{"compound": "amorphous HfO2 surface bearing 6.7 OH groups per nm²", "system": "reaction O-[C4H12NSi]* + Hf(MeCp)2Me2 → O-Hf(MeCp)2Me* + [C4H12NSi]Me (Hf(MeCp)2Me2 = dimethylbis(methylcyclopentadienyl)hafnium) at a full inhibitor layer of bis(dimethylamino)dimethylsilane (bound by SiMe2(NMe2)2 + H* → SiC4H12N* + C2H7N; 1.7 per nm²), less one molecule per cell,, 1.19 nm² supercell", "method": "rev-vdW-DF2//r2SCAN+rVV10", "remark": "not checked against measurements; one patch of a glass that a learned potential made; other bonds change too", "adsorbed-product state energy with respect to the isolated reactants [eV]": -1.21, "net reaction energy with reactants and products at infinite separation [eV]": -0.18}
{"compound": "methylated amorphous SiO2 with 2.8 Si-CH3/nm² and 1.4 OH/nm² (model of SiOCH)", "system": "reaction [C5H15N2Si]* + Ru(tmm)(CO)3 → [C5H15N2Si]Ru(tmm)(CO)2* + CO (Ru(tmm)(CO)3 = tricarbonyl(trimethylenemethane)ruthenium) at a full inhibitor layer of tris(dimethylamino)(methyl)silane (bound by SiMe(NMe2)3 + H* → SiC5H15N2* + C2H7N; 0.7 per nm²), surface cell area 1.45 nm², p = 10 Pa", "method": "transition-state theory on optB88-vdW//r2SCAN+rVV10", "remark": "not checked against measurements; an unconfirmed saddle; one patch of a glass that a learned potential made; the slab may have a lower form; with estimated vibrations", "log10 of the rate constant from the adsorbed state in s⁻¹ at 250 °C": -6.1}
{"compound": "electron-attachment-induced cleavage of vapor-phase IrOF4 into neutral IrF4 and the atomic oxygen anion", "method": "PBE0-D3(BJ)//ωB97X-D3(BJ)", "remark": "not checked against measurements", "thermochemical threshold at 0 K [eV]": 1.24}
{"compound": "Ru(0001), with a quarter layer of O in hcp hollows (2×2)", "system": "C atom (in C3H7ClSi; bonded to 2 H and 2 C) of reacted Si(nPr)Cl3 (split into C3H7ClSi (on O and Ru) and 2 × Cl (on Ru)), coverage 0.99 per nm²", "method": "RPBE ΔSCF on r2SCAN+rVV10 geometries", "remark": "its lab check passed, but had no case like this; other products may be lower", "C 1s core-level binding energy relative to EF (calibrated against one experimental peak) [eV]": 284.44}
{"compound": "surface reaction COH_ads → CO_ads + H_ads on single-crystal Rh(211)", "method": "harmonic transition-state theory on r2SCAN+rVV10//rev-vdW-DF2", "remark": "the same calculation in rev-vdW-DF2 missed its lab check on barriers; the slab's lower magnetic state isn't used", "decadic logarithm of the forward rate coefficient in s⁻¹ at 200 °C": 10.3, "decadic logarithm of the forward rate coefficient in s⁻¹ at 300 °C": 10.7, "decadic logarithm of the forward rate coefficient in s⁻¹ at 400 °C": 11.0, "log10 of the reverse reaction rate per site in s⁻¹ at unit coverages and 300 °C": 1.2}
{"compound": "gaseous SnMe2(NH2)", "system": "name: amidodimethyltin", "method": "PBE0-D3(BJ)//ωB97X-D3(BJ)", "remark": "not checked against measurements", "ionization energy without geometry relaxation [eV]": 7.04, "ionization energy (adiabatic) [eV]": 6.19, "EA_v [eV]": 0.88, "AEA [eV]": 1.52, "first VDE of the corresponding monoanion [eV]": 2.09}
{"compound": "dissociative electron attachment to gas-phase SnFBr2 yielding SnFBr⁻ + Br", "method": "B2GP-PLYP-D3(BJ)//ωB97X-D3(BJ)", "remark": "not checked against measurements", "thermochemical threshold at 0 K [eV]": -0.16}
{"compound": "Ag at the Σ5 CSL twist boundary on the (001) plane of fcc Cu", "system": "1.56 solute atoms/nm²", "method": "DFT (PBEsol)", "remark": "the same calculation in r2SCAN missed its lab check", "most negative segregation energy among the sites, from the most stable site in bulk Cu (negative = attractive) [eV]": -0.51}